{"formula": "TaWSe3S", "sg": "Pm", "case": "+1.5% biaxial strain in the (001) plane", "xc": "rVV10", "remark": "without LO-TO splitting", "highest zone-center phonon frequency [cm-1]": 337}
{"formula": "MgBeGe2P4", "sg": "I-4, No. 82", "xc": "hybrid DFT (HSE06)", "volume [Å³/atom]": 19.6}
{"formula": "Zr4Fe2Pd2Bi3Sb", "sg": "C2, No. 5", "case": "on the lattice of Zr4Fe2Ni2Bi3Sb", "xc": "DFT (r2SCAN)", "calculated band gap [eV]": 0.84}
{"formula": "delafossite AgAlO2", "sg": "R-3m", "case": "+2.4% biaxial strain in the (10-10) plane, other dimensions held", "xc": "DFT (r2SCAN)", "lowest optical phonon at the zone centre (negative if imaginary) [cm⁻¹]": 99.32, "mean electronic relative permittivity": 5.366, "long-wavelength refractive index (mean over directions)": 2.316}
{"formula": "CuAgZnGeS4", "sg": "I-4, No. 82", "case": "on the lattice of CuAgZnSnS4", "xc": "PET-OMAD-S (machine-learned potential)", "lowest optical phonon at the zone centre (negative if imaginary) [cm⁻¹]": 64.54}
{"formula": "ordered TiSi0.5Ge0.5", "sg": "P2/m, No. 10", "xc": "DFT-PBEsol", "density of states within about 0.2 eV of the Fermi level [states/eV per atom]": 0.586, "Drude plasma energy (mean over directions) [eV]": 4.675, "resistivity times mean free path, ρλ (mean over directions) [10⁻¹⁶ Ω m²]": 11.96}
{"formula": "BeZn2S2Se", "sg": "P3m1", "xc": "PBEsol on HSE06 bands with spin–orbit coupling", "electron mobility at 300 K (mean over directions) [cm²/(V s)]": 438.8, "electron mobility at 300 K (in the basal plane) [cm²/(V s)]": 428.3, "electron mobility at 300 K (along c) [cm²/(V s)]": 459.8, "hole mobility at 300 K (mean over directions) [cm²/(V s)]": 69.14, "hole mobility at 300 K (in the basal plane) [cm²/(V s)]": 100.3, "hole mobility at 300 K (along c) [cm²/(V s)]": 6.873}
{"formula": "NaO", "sg": "P-6m2, No. 187", "xc": "DFT (r2SCAN)", "lattice constant a [Å]": 3.648, "lattice constant c [Å]": 4.334, "density [g/cm³]": 2.593, "mean distance to the nearest neighbour [Å]": 1.966, "mean distance from Na to its 6 nearest neighbours [Å]": 2.384, "expt.": "NaO (hexagonal, P-62m): density = 2.6 g/cm³"}
{"formula": "Hf2Ti2C", "sg": "P-3m1", "xc": "hybrid DFT (HSE06)", "remark": "without LO-TO splitting", "highest zone-center phonon frequency [cm-1]": 596}
{"formula": "Ga4NP3", "sg": "Amm2, No. 38", "xc": "DFT (LDA)", "calculated band gap [eV]": 0.00}
{"formula": "NiAuBi3", "sg": "P2_1/m, No. 11", "xc": "rev-vdW-DF2", "density of states within about 0.2 eV of the Fermi level [states/eV per atom]": 0.456}
{"formula": "Al4NP3", "sg": "R3m, No. 160", "xc": "DFT (r2SCAN)", "calculated band gap [eV]": 0.87}